Simulation summary

Zr2AuZn3 [R-3m] by DFT-PBEsol => electronic density of states near the Fermi level (within about 0.2 eV) 1.262 states/eV per atom